First-principles data

Q: What does r2SCAN+rVV10 give for the (10-10) Nb2V3Fe surface (P63/mmc) (8.6 Å film)?
A: The surface energy is 3.16 J/m2.

Q: What does DFT-HSE06 give for the (100) CoIn2 surface (Fddd) (5.2 Å film) (remark: doubtful: it includes the strain energy of another functional's geometry)?
A: The surface energy is 0.12 J/m2.

Task: estimate the DFT-PBEsol result for the (001) Ti8ZnSb2 surface (C2/m) (19.1 Å film).
Answer: surface energy 1.58 J/m2

Q: What does DFT-PBEsol give for the (110) Tl4ZrTe4 surface (C2/m) (4.0 Å film)?
A: The surface energy is 0.41 J/m2.

Task: estimate the DFT-r2SCAN result for the (001) MgPd2As surface (Cmcm) (10.8 Å film).
Answer: surface energy 1.36 J/m2

Q: What does DFT-PBEsol give for the (11-20) Nb3WCN3 surface (P3m1) (4.4 Å film)?
A: The surface energy is 3.37 J/m2.

Task: estimate the WC result for the (0001) TaAlSi surface (P3212) (11.2 Å film) (remark: doubtful: it includes the strain energy of another functional's geometry).
Answer: surface energy 2.19 J/m2

Task: estimate the PET-OMat-S+D3(BJ) (machine-learned potential) result for the (11-20) surface of AgBr3 (R-3m) (6.3 Å film).
Answer: surface energy 0.21 J/m2

Q: What does r2SCAN+D3(BJ)+SOC give for the (110) MoRh2Al surface (P4/mmm) (9.9 Å film)?
A: The surface energy is 3.12 J/m2.

Q: What does DFT-r2SCAN give for the (010) surface of TiNbRu3Al (Amm2) (6.4 Å film)?
A: The surface energy is 2.68 J/m2.

Task: estimate the r2SCAN+rVV10 result for the (11-20) RaCoO6At surface (P312) (10.4 Å film).
Answer: surface energy 0.90 J/m2

Q: What does PET-OMat-S (machine-learned potential) give for the (100) surface of CdTe (Pmmn) (11.5 Å film)?
A: The surface energy is 0.17 J/m2.

Task: estimate the DFT-PBEsol result for the (0001) RhCu3Ga3 surface (P63/m) (10.3 Å film).
Answer: surface energy 1.23 J/m2

Q: What does r2SCAN+SOC give for the (110) IrIn3 surface (Pnma) (5.5 Å film) (remark: doubtful: it includes the strain energy of another functional's geometry)?
A: The surface energy is 0.89 J/m2.

Task: estimate the r2SCAN+rVV10 result for the (11-20) Pb4SnSeTe4 surface (R-3m) (4.5 Å film).
Answer: surface energy 0.33 J/m2

Q: What does DFT-PBEsol give for the (11-20) Co3Pt2NiSi3 surface (P3m1) (7.6 Å film)?
A: The surface energy is 2.11 J/m2.